compound  case  theory  remark  energy relative to the same capacitor with a polar film [meV per formula unit]  part of the energy relative to the polar capacitor that comes from the two interfaces and the field [J/m²]
short-circuited capacitor of tetragonal P42/nmc HfO2(100) with Ta-terminated TaN(111) electrodes  single-domain abrupt model, 8 cation planes, clamped to the polar phase's lattice, pseudocubic indices, fourfold axis in-plane along the polar phase's long axis, rock-salt TaN strained to the film  LDA on r2SCAN+rVV10 geometries  not checked against measurements; an electrode reconstructed; an electrode reconstructed in the reference capacitor  108  0.27